{"compound": "Sr2AlNbO6", "space_group": "Fm-3m, cubic", "system": "lanthanum on the strontium site, growth conditions most conducive to defect formation", "method": "r2SCAN with HSE06 band edges", "remark": "further charges may be stable", "formation energy with Fermi level at valence band top (charge +1) [eV]": -3.53, "formation energy with Fermi level at valence band top (charge 0) [eV]": 0.42}
{"compound": "SrSnTeO6", "space_group": "P312", "system": "Te vacancy", "method": "HSE06", "transition level above valence band (+3/+2) [eV]": 0.58, "transition level below conduction band (+3/+2) [eV]": 4.01, "transition level above valence band (-1/-2) [eV]": 3.20, "transition level below conduction band (-1/-2) [eV]": 1.39, "transition level above valence band (-2/-3) [eV]": 4.01, "transition level below conduction band (-2/-3) [eV]": 0.59}